Ti5Si3 (P6_3/mcm, #193), Cl bound to the Ti vacancy, minimum-energy V_Ti site, Cl neighbors: 5 Ti / RPBE on rescaled r²SCAN geometries (remark: not checked against measurements; includes the vacancy's move to another kind of site; a site further from the vacancy may bind it more) / binding energy E_b between the vacancy and the Cl interstitial (zero-point vibrations omitted, positive if binding is favourable) 0.08 eV / zero-point-corrected vacancy binding energy E_bind of interstitial Cl (ZPE from r2SCAN, positive when binding is favorable) 0.08 eV
IrSi (Pnma, #62), Cl bound to the Ir vacancy, Cl coordinated by 4 Si and 1 Ir / PBEsol on rescaled r²SCAN geometries (remark: not checked against measurements; the small cell strains the interstitial, raising its energy) / binding energy E_b between the vacancy and the Cl interstitial (zero-point vibrations omitted, positive if binding is favourable) 3.32 eV / zero-point-corrected vacancy binding energy E_bind of interstitial Cl (ZPE from r2SCAN, positive when binding is favorable) 3.32 eV